BEEF-vdW run on titanium diselenide, As_{Se} in a sheet, site fraction 1/24 (remark: doubtful: it includes the strain energy of another functional's geometry) finished: substitution energy = 1.6 eV